{"formula": "CrMn2Cl6", "sg": "C2/m", "xc": "PBEsol+SOC", "net moment [μB/atom]": 1.56}
{"formula": "VFeCoNi", "sg": "Pmmm", "case": "at 3 GPa", "xc": "vdW-DF-C09", "remark": "doubtful: the cells may be in different spin or electronic states, so their differences needn't come from the stated change", "net moment [μB/atom]": 0.43}
{"formula": "Mo2Mn", "sg": "I4/mmm", "case": "on the lattice of Nb2Mn", "xc": "LDA (VWN)", "net moment [μB/atom]": 0.61}
{"formula": "Fe2Pt5Ni3", "sg": "C2/m", "case": "-1% uniaxial strain along [010]", "xc": "PBEsol", "net moment [μB/atom]": 0.94}
{"formula": "AgCuNiO2", "sg": "Pnma", "xc": "PBE+U", "net moment [μB/atom]": 0.40}
{"formula": "Hg2Mn2STe3", "sg": "Pmmm", "xc": "PBEsol+SOC", "net moment [μB/atom]": 1.20}
{"formula": "MgNiO2", "sg": "P4/mmm", "xc": "TM", "net moment [μB/atom]": 0.50}
{"formula": "Co2AuSn", "sg": "P4/mmm", "case": "-1% biaxial strain in the (100) plane", "xc": "LDA", "net moment [μB/atom]": 0.28}
{"formula": "RhCo3Ni2Ga6", "sg": "I4/mmm", "case": "-1.5% biaxial strain in the (110) plane", "xc": "HSE06", "net moment [μB/atom]": 0.37}
{"formula": "SrCr2O5", "sg": "P21/m", "xc": "LDA", "net moment [μB/atom]": 0.00}
{"formula": "ZrCo5NiGe6", "sg": "Cmm2", "case": "-1% biaxial strain in the (010) plane", "xc": "PBEsol", "net moment [μB/atom]": 0.03}
{"formula": "CrCu5", "sg": "Cmmm", "case": "on the lattice of CrNi5", "xc": "LDA", "net moment [μB/atom]": 0.52}
{"formula": "NaAc2RuSe6", "sg": "Fm-3m", "xc": "r2SCAN", "remark": "not the ground state", "net moment [μB/atom]": 0.28}
{"formula": "EuGaSi", "sg": "P63/mmc", "case": "on the lattice of EuGaGe", "xc": "PBEsol", "net moment [μB/atom]": 2.32}
{"formula": "MnBeSe2", "sg": "P-4m2", "case": "spins 120° spiral", "xc": "PBEsol+U", "net moment [μB/atom]": 0.00}
{"formula": "PuNTe", "sg": "P4/nmm", "xc": "HSE06", "net moment [μB/atom]": 1.19}